DFT results

PBE0-D3(BJ)//ωB97X-D3(BJ) gives the gas-phase ion-pair process e⁻ + Zr(NH2)4 → Zr(NH2)3⁺ + NH2⁻ + e⁻ (remark: not checked against measurements) a thermochemical threshold energy at 0 K of 9.28 eV.
hybrid DFT (HSE06) gives tetragonal P42/nmc HfO2 with In and Nb substituting 6.25% and 6.25% of the cations, respectively (zero pressure, one Hf28In2Nb2O64 SQS) (remark: not checked against measurements; the tetragonal cell is distorted, and is tetragonal only on average) a mean optical permittivity of 4.47.
transition-state theory on PBEsol predicts that a single O adatom on the Pd(111) surface (remark: the same calculation in r2SCAN+rVV10 missed its lab check on barriers) has a rate per path of hopping in the easiest direction (25 °C) of 480 s⁻¹, a rate per path of hopping in the easiest direction (100 °C) of 56000 s⁻¹, a rate per path of hopping in the easiest direction (250 °C) of 1.3e+07 s⁻¹ and a rate per path of hopping in the easiest direction (400 °C) of 2.5e+08 s⁻¹.
hybrid DFT (HSE06) predicts that interstitial Ru in wurtzite GaN (P63mc) (net spin 0 μB at charge +2 and 1 μB at charge +1) (remark: one charge is never the lowest (negative U); from an extrapolated curve; such values missed their lab check) has a relaxation energy (charge +1, from the geometry of charge +2) of 0.88 eV and a Huang Rhys factor (charge +1, from the geometry of charge +2) of 26.
PBEsol + dilute-defect thermodynamics gives the molybdenum self-interstitial in Mo5Si3 (pentamolybdenum trisilicide) (#140) (with one Si atom displaced off-site) (remark: not checked against measurements) an effective formation energy at low temperature (stoichiometric crystal) of 5.68 eV.
B2GP-PLYP-D3(BJ)//ωB97X-D3(BJ) predicts that gaseous RuF2(NH2) (name: amidodifluororuthenium) (remark: not checked against measurements; a ground state's spin is unsure) has a vertical electron affinity of 1.40 eV and an adiabatic electron affinity of 2.00 eV.
B3LYP-D4/C-PCM predicts that the intermediate in the aqueous cleavage of the Si-O bond of SiH2(SiH3)-OH (a cluster model of silicon) by F⁻ (3 further explicit waters, etchant at 1 mol/L, associative path; at this point: adduct) has a Si-O distance (bond to the leaving group) of 1.808 Å, a Si-F distance (new bond) of 1.867 Å and an angle between the new bond and the bond to the leaving group of 175 degrees.
r²SCAN+rVV10 predicts that the reaction Hf(NMe2)4 → Hf(NMe2)3* + NMe2* (Hf(NMe2)4 = tetrakis(dimethylamido)hafnium) at a full inhibitor layer of trimethoxy(propyl)silane (bound by Si(nPr)(OMe)3 → SiC5H13O2* + CH3O*; 1.3 per nm²), less one molecule per cell, on clean C54-TiSi2(001) (in-plane cell area 1.57 nm²) (remark: the slab has a lower form) has a reacting Hf-N distance at the transition state of 3.05 Å, a reacting Hf-Si distance at the transition state of 2.59 Å and a reacting N-Si distance at the transition state of 3.47 Å.
hybrid DFT (HSE06) predicts that hafnium-site silicon in baddeleyite-type hafnium oxide (most favourable atomic arrangement for each defect charge) (remark: not checked against measurements) has a relaxation volume (charge -1, Fermi level at the valence band top) of 3.9 Å³ and a relaxation volume (charge -1, Fermi level at the conduction band bottom) of 3.9 Å³.
transition-state theory on r²SCAN+rVV10 gives the reaction O-[C3H9Si]* + Ta(NMe2)5 → O-Ta(NMe2)4* + [C3H9Si]NMe2 (Ta(NMe2)5 = pentakis(dimethylamido)tantalum) at a full inhibitor layer of (dimethylamino)trimethylsilane (bound by SiMe3(NMe2) + H* → SiC3H9* + C2H7N; 2.8 per nm²), less one molecule per cell, on amorphous SiO2 with 4.1 OH per nm² (1.45 nm² cell, gas at 10 Pa) (remark: not checked against measurements; a higher saddle may lie on the way; one patch of a glass that a learned potential made; the slab has a lower form; with estimated vibrations) a log10 of the prefactor of the reaction from the adsorbed state in s⁻¹ (250 °C) of 11.3 and a log10 of the rate constant of the reaction from the adsorbed state in s⁻¹ (250 °C) of -17.1.
r²SCAN+rVV10 gives the reaction O-Ta(NtBu)(NEt2)2* + H2O → O-Ta(NtBu)(NEt2)(OH)* + HNEt2 (co-reactant's ligand exchange; following O-H* + Ta(NtBu)(NEt2)3 → O-Ta(NtBu)(NEt2)2* + HNEt2; the grafted Ta is bonded to two O of the surface) on amorphous InGaZnO4 with 6.9 OH per nm² (1.16 nm² cell) (remark: this method missed its lab check on barriers; a higher saddle may lie on the way; one patch of a glass that a learned potential made; the reference surface relaxed to a lower form) an activation barrier (from the adsorbed state) of 0.85 eV, a transition-state energy (relative to the separated reactants) of -0.16 eV and a reverse barrier (from the adsorbed products) of 0.67 eV.
rev-vdW-DF2 predicts that adsorbed layer of F atoms on Rh(211) (slab cell with a surface area of 1.07 nm²) (remark: lies above a mixture of thinner and denser layers in rev-vdW-DF2) has a work function (11.2 per nm²) of 7.24 eV and a mean Bader charge per adsorbate (11.2 per nm²) of -0.55 e.
DFT (r2SCAN) predicts that 4H-SiC:Sb (P63mc, 1.56% of C sites, [Sb] = 7.6×10²⁰ cm⁻³) (neutral dopant in a periodic supercell, hexagonal site with 4 Si neighbors, undoped r2SCAN lattice parameters, 3m site symmetry, without SOC) (remark: not checked against measurements; another form is close in energy, and other methods may prefer it; the valence band edge is ill-defined) has a shift on doping of the lowest level into which the valence band edge splits of -0.202 eV, a spectral weight of the lowest level into which the valence band edge splits of 53 %, a shift on doping of the second-lowest level into which the valence band edge splits of 0.327 eV and a spectral weight of the second-lowest level into which the valence band edge splits of 43 %.
rev-vdW-DF2 predicts that the band of the C-Si stretch of SiH2 bonded to C and Cl (mixed with the skeletal bend at C bonded to four Si; one mode per cell) at the reacting site after the step SiH2Cl2(g) → SiH2Cl* + Cl* (at the two atoms of one dimer (bare Si and bare C)) on otherwise H-passivated Si(001)-(2×1) surface (2.4 nm² per periodic cell) (remark: the product may have lower forms) has a harmonic wavenumber of 756 cm-1.
rev-vdW-DF2 gives SiCl4 adsorbed on the clean Re(0001) surface (coverage 0.95 per nm², reacted: split into SiCl3 (on Re) and Cl (on Re), 1 Si-Cl bond opened) (remark: the same calculation in r2SCAN+rVV10 missed its lab check; other products may be lower) a reactive adsorption energy from the gas (negative if exothermic) of -2.76 eV.
DFT (PBEsol) predicts that ZB AlN containing 16.7% yttrium (cation basis) (zero pressure, one Al40Y8N48 SQS) (remark: not checked against measurements) has an energy relative to the wurtzite phase of 76.6 meV per formula unit.